First-principles data

According to HSE06 on r2SCAN geometries, InP:Y (F-43m, [Y] = 1.2×10²¹ cm⁻³, 6.25% of the In sublattice) (periodic doping, neutral charge state, lattice vectors held at pristine r2SCAN+rVV10 values, SOC off) (remark: not checked against measurements) has a host-band free-carrier count per dopant of 0.00, a computed undoped host band gap of 1.389 eV and a computed gap between occupied and unoccupied bands of the doped supercell at the sampled k-points of 1.655 eV.

At the HSE06 on r2SCAN+rVV10 geometries level, carbon-doped 2H-MoS2 (P63/mmc) at a doping level of 7.7×10²⁰ atoms/cm³ (2.08% S-site substitution) (periodically doped bulk layered solid, neutral dopants, cell held at the pristine r2SCAN+rVV10 size and shape, no spin-orbit interaction) (remark: not checked against measurements; one dopant per cell can't show mixed charge states) shows a host-band free-carrier count per dopant of 0.00.

According to r2SCAN meta-GGA, SnO2 (tetragonal, P42/mnm) with 4.17% Mn occupancy of the Sn site (1.1×10²¹ cm⁻³) (periodic dopants in charge state q = 0, undoped lattice parameters from r2SCAN, w/o SOC) (remark: not checked against measurements; one dopant per cell can't show mixed charge states) has a host-band free-carrier count per dopant of 0.00.

According to LAK on r2SCAN geometries, MgZnO2(Pmc21):Zr_Zn 12.5%, 2.6×10²¹ cm⁻³ (ordered alloy supercell, periodic charge-neutral doping, pristine r2SCAN lattice constants, SOC not included) (remark: not checked against measurements; the host is distorted throughout the cell; one dopant per cell can't show mixed charge states) has a host-band free-carrier count per dopant of 0.00.

At the r2SCAN on r2SCAN+rVV10 geometries level, ruthenium-doped 2H-MoSe2 (P63/mmc) at a doping level of 6.7×10²⁰ atoms/cm³ (4.17% Mo-site substitution) (3D bulk layered phase, charge-neutral ordered dopants, undoped r2SCAN+rVV10 cell, mm2 dopant site, no spin-orbit) (remark: not checked against measurements; another form is close in energy, and other methods may prefer it; one dopant per cell can't show mixed charge states) shows a host-band free-carrier count per dopant of 0.00.

According to TASK on r2SCAN geometries, GaAs (space group F-43m) doped with 3.4×10²⁰ cm⁻³ Al occupying 1.56% of the Ga sublattice (periodic dopants in charge state q = 0, undoped lattice parameters from r2SCAN, w/o SOC) (remark: not checked against measurements) has a host-band free-carrier count per dopant of 0.00.

At the LAK on r2SCAN geometries level, cerium-doped GeO2 in the rutile (P42/mnm) structure (Ce on 6.25% of Ge sites, 2.2×10²¹ Ce atoms per cm³) (periodic neutral dopants, r2SCAN lattice of the undoped material, dopant site symmetry mmm, SOC not included) (remark: not checked against measurements; another form is close in energy, and other methods may prefer it) shows a host-band free-carrier count per dopant of 0.00.

According to HSE06 on r2SCAN geometries, V-substituted Si3Ge (P-4m2, 2.08% of Si atoms replaced, dopant density 7.5×10²⁰ cm⁻³) (chemically ordered alloy, supercell of neutral dopants, mm2 dopant site with 2 Si and 2 Ge nearest neighbors, lattice constants from undoped r2SCAN, SOC not included) (remark: not checked against measurements; another form is close in energy, and other methods may prefer it; one dopant per cell can't show mixed charge states) has a host-band free-carrier count per dopant of 0.00.

At the TASK on r2SCAN geometries level, β-Ga2O3 (space group C2/m) doped with 1.6×10²¹ cm⁻³ V (4.17% substitution on the Ga sublattice) (neutral impurity under periodic boundary conditions, site surrounded by 6 O, site-symmetry group m (C_s), cell held at the undoped r2SCAN lattice, without spin-orbit coupling) (remark: not checked against measurements; one dopant per cell can't show mixed charge states) shows a host-band free-carrier count per dopant of 0.00.

According to TASK on r2SCAN geometries, c-SrTiO3:Zr (Pm-3m) with Zr_Ti on 12.5% of Ti sites, 2.1×10²¹ cm⁻³ (periodic dopants in charge state q = 0, undoped lattice parameters from r2SCAN, w/o SOC) (remark: not checked against measurements; forms that distort the whole host were lower) has a host-band free-carrier count per dopant of 0.00.

At the LAK on r2SCAN+rVV10 geometries level, chlorine-doped 2H-MoS2 (P63/mmc) at a doping level of 7.7×10²⁰ atoms/cm³ (2.08% S-site substitution) (bulk layered material, dopants in the neutral charge state, periodically repeated, pristine-host r2SCAN+rVV10 cell, Cs (m) point symmetry at the dopant site, without SOC) (remark: not checked against measurements; another form is close in energy, and other methods may prefer it; one dopant per cell can't show mixed charge states) shows a host-band free-carrier count per dopant of 0.00.

At the r2SCAN meta-GGA level, GaN (P63mc) at a doping level of 2.7×10²¹ cm⁻³ (6.25% substitution of N by As) (periodic dopants in charge state q = 0, undoped lattice parameters from r2SCAN, w/o SOC) (remark: not checked against measurements) shows a host-band free-carrier count per dopant of 0.00.

At the LAK on r2SCAN geometries level, InP (space group F-43m) doped with 6.1×10²⁰ cm⁻³ Tl occupying 3.12% of the In sublattice (periodic doping, neutral charge state, lattice vectors held at pristine r2SCAN+rVV10 values, SOC off) (remark: not checked against measurements) shows a host-band free-carrier count per dopant of 0.00.

According to TASK on r2SCAN geometries, Si3Ge (P-4m2) with N on 0.694% of the Si sites (2.5×10²⁰ cm⁻³) (ordered alloy, periodic array of neutral dopants, site beside 4 Si, at the undoped r2SCAN lattice, site symmetry m, no spin-orbit coupling) (remark: not checked against measurements; one dopant per cell can't show mixed charge states) has a host-band free-carrier count per dopant of 0.00.

According to LAK on r2SCAN+rVV10 geometries, fluorine-doped 2H-MoTe2 (P63/mmc) at a doping level of 2.6×10²⁰ atoms/cm³ (1% Te-site substitution) (bulk layered material, dopants in the neutral charge state, periodically repeated, pristine-host r2SCAN+rVV10 cell, Cs (m) point symmetry at the dopant site, without SOC) (remark: not checked against measurements; another form is close in energy, and other methods may prefer it; one dopant per cell can't show mixed charge states) has a host-band free-carrier count per dopant of 0.00.